Simulation summary

C3Si2Sn (P3m1) by rev-vdW-DF2 => energy of formation 0.64 eV per atom